| formula | symmetry | case | method | remark | distance from the Sc atom to its nearest neighbour, O (charge +1) [Å] | displacement of the Sc atom from the lattice site (charge +1) [Å] | distance from the Sc atom to its nearest neighbour, O (charge 0) [Å] | displacement of the Sc atom from the lattice site (charge 0) [Å] |
|---|---|---|---|---|---|---|---|---|
| Pb2ZrTiO6 | R3m | Sc on Pb's site, on the 3a site with 9 O neighbours at a mean 2.77 Å | DD-RSH-CAM | this charge state isn't settled | 2.00 | 0.88 | 1.99 | 0.91 |